DFT results

At the PET-MAD-S 1.6 (machine-learned potential) level, CsKAuAs (Ama2) shows a mean atomic volume of 33.8 Å³/atom.
According to DFT-r2SCAN, HfZr2TiO8 (P-42m) has an E_form of -3.63 eV per atom.
According to DD-r2SCANH, RbAg2CuS2 (I4/mmm) (cell parameters taken from RbNa2CuS2) has a theoretical energy gap of 1.67 eV.
At the DFT-HSE06 level, Al5N2As3 (Imm2) shows a theoretical energy gap of 0.00 eV.